Computed values

Formula; Symmetry; Method; Atomic volume [A^3/atom]
hexagonal Ti4InN3; No. 194; r2SCAN meta-GGA; 12